Simulation summary

compound	symmetry	system	functional	remark	result
trigonal Hg₈S₅Se₃	P3m1	arsenic atom occupying a sulfur lattice site (As_S) (site 2 of 5), 6.67% As	PBEsol+D3	-	calculated gap between the highest occupied and lowest unoccupied levels 0.000 eV
monoclinic ZrTiSe₄	P2/m	bismuth atom occupying a zirconium lattice site (Bi_Zr), under +2.4% of biaxial strain in the (100) plane, 1 in 4	r2SCAN meta-GGA	doubtful: it includes the strain energy of another functional's geometry	ΔE_sub 4.44 eV